α-Mg2V2O7 (space group P21/c), ion: Cu, by: interstitial, directions: 1
functional: a search for hops corrected in HSE06 (with a learned potential, which alone relaxed some or all structures)
migration barrier for interstitial Cu along the easiest path, by HSE06: 1.11 eV